Compound; Symmetry; Case; Method; Remark; Result
reaction Hf(N(CH3)2)(NH)* + H* → Hf(NH)* + HN(CH3)2* on Hf/N-terminated HfN(100); -; -; harmonic transition-state theory on r2SCAN+rVV10//rev-vdW-DF2; "the same calculation in rev-vdW-DF2 missed its lab check on barriers; the program warned about an electronic state; the saddle is only one stage's, and another may be higher; DFT didn't follow the whole path"; "log10 of the forward reaction rate per site in s⁻¹ at unit coverages and 200 °C -16.0; log10 of the forward reaction rate per site in s⁻¹ at unit coverages and 300 °C -10.7; log10 of the forward reaction rate per site in s⁻¹ at unit coverages and 400 °C -7.0; log10 of the site-normalized backward rate constant in s⁻¹ at unit coverages, 300 °C 6.7"
Langmuir–Hinshelwood reaction between Al(N(CH₃)₂)2* and TiI₄* giving Al(N(CH₃)₂)2I* and TiI₃* on an Al-terminated γ-TiAl(110) slab; -; -; optB88-vdW//rev-vdW-DF2; "the same calculation in rev-vdW-DF2 missed its lab check; an adsorbed state has a lower form, perhaps behind a barrier; the program warned about an electronic state; close to its periodic image, so may depend on the cell's size; a lower minimum lies just before the saddle; the top lies below the separated reactants or products"; activation energy relative to the separately adsorbed reactants -1.22 eV
(101̄0)-oriented 180° domain wall in Al₀.₁₆₇Sc₀.₄₁₇Ga₀.₄₁₇N with the wurtzite structure; -; IDB* zigzag wall, one random alloy configuration, 216-site supercell; PBEsol on r2SCAN+rVV10 geometries; not checked against measurements; "domain wall energy 162 mJ/m²; mean barrier for sideways motion of the flat domain wall by one step 252 mJ/m²"
adsorbed Al(CH₃)I₂ on Al-terminated Al₃Ta(110); -; -; rev-vdW-DF2; -; "vibrational zero-point energy change accompanying adsorption 0.01 eV; net adsorbate charge (Bader partitioning of the electron density) -0.81 e; ΔΦ upon adsorption (1 adsorbate per 1.4 nm²) 0.35 eV; largest harmonic frequency of the adsorbed species 3001 cm-1"
COH* → CO* + H* on the Si-terminated NiSi₂(111) surface; -; -; rev-vdW-DF2; not checked against measurements; ΔE_rxn (species adsorbed separately) -0.66 eV
hydroxylated monoclinic ZrO₂(1̄11) with 4.5 bridging OH nm⁻²; -; "reaction [C4H9S]* + Ru(EtCp)2 → EtCp* + [C4H9S]Ru(EtCp) (Ru(EtCp)2 = bis(ethylcyclopentadienyl)ruthenium) at a full inhibitor layer of butanethiol (bound by BuSH + OH* → C4H9S* + H2O; 3.0 per nm²), supercell area 1.33 nm², p_gas = 10 Pa"; transition-state theory on optB88-vdW//r2SCAN+rVV10; "not checked against measurements; no saddle was found; the products lie above the transition state; with estimated vibrations"; log10 of the fraction of impinging molecules that react at 250 °C -28.4
non-crystalline Hf₀.₅Zr₀.₅O₂ layer over a non-crystalline SiO₂ underlayer; -; "O atom (bonded to 2 Si at 1.57 Å with an angle of 172°; 6.0 Å into the amorphous SiO2 from the interface) in a stack"; PBEsol ΔSCF on HSE06 geometries; "atoms' shifts narrowly missed their lab check; one small model of the interface; includes this model's interface dipole"; "ΔEB(O 1s) referenced to the average line position inside the a-Hf₀.₅Zr₀.₅O₂ layer 1.71 eV; initial-state shift ΔEB of the O 1s level relative to its mean in the interior of the amorphous Hf₀.₅Zr₀.₅O₂ -0.27 eV; O 1s binding-energy shift due to final-state effects (reference: average line inside the amorphous Hf₀.₅Zr₀.₅O₂ film) 1.98 eV"
Bi at the Σ5 (310)[001] symmetric tilt grain boundary in fcc Cu; -; substituting for Cu 2.7 Å from the boundary plane, one solute atom per 0.81 nm²; DFT (r2SCAN); this method missed its lab check; segregation energy relative to a substitutional site in bulk Cu (negative = favorable segregation) -0.40 eV
the gas-phase dissociative ionization e⁻ + TiCp(NMe2)3 → TiCp(NMe2)2 + NMe2⁺ + 2 e⁻; -; -; B2GP-PLYP-D3(BJ)//ωB97X-D3(BJ); "not checked against measurements; a ground state's spin is unsure; the ion is taken intact, though it has a lower isomer"; reaction threshold energy from thermochemistry at 0 K 11.89 eV
hydroxylated anatase TiO2(001), with 4.7 terminal OH per nm²; -; "N atom (in C11H24HfN3; bonded to H, 2 C and Hf) of reacted HfCp(NMe2)3 (turned into C11H24HfN3 (with H from the slab, on O)), coverage 0.78 per nm²"; PBEsol ΔSCF on r2SCAN+rVV10 geometries; "not checked against measurements; the real surface's full reconstruction is left out; other products may be lower"; N 1s BE shift with respect to N attached to 2 C and one Hf in the free CpHf(NMe2)3 molecule 1.96 eV
HfCo₂Si₂; I4/mmm; -; PBEsol + Boltzmann transport; the same calculation in r2SCAN missed its lab check; "electron-phonon resistivity at 295 K along [100] 18.5 uOhm cm; electrical resistivity due to phonon scattering at 295 K, current along c 7.56 uOhm cm; direction-averaged phonon-limited resistivity at 295 K 12.5 uOhm cm"
the reaction HMe-amd* → Me-amd* + H* on Al/Rh-terminated RhAl(110); -; HMe-amd: N,N'-dimethylacetamidine, Me-amd: N,N'-dimethylacetamidinate; rev-vdW-DF2; this method missed its lab check; "energy barrier for the surface reaction from the adsorbed initial state 0.43 eV; saddle-point energy with respect to the gaseous reactant -0.96 eV"